First-principles data

PBEsol predicts that the EuPtGe₃ (100) surface (space group No. 107) (6.7 Å thick film) has a net magnetization of 1.38 μB per atom.
optB86b-vdW predicts that ordered SrMn₂Si₁.₅Ge₀.₅ (space group No. 38) (remark: doubtful: the result may owe much to the strain of another method's geometry) has a net magnetization of 1.20 μB per atom.
BEEF-vdW predicts that the FeRhAl₂ (110) surface (space group No. 123) (4.1 Å thick film) has a net magnetization of 0.56 μB per atom.
PBEsol+SOC gives the (111) surface of L12 PtNi3 (space group Pm-3m) (4.2 Å film) a net magnetization of 0.61 μB per atom.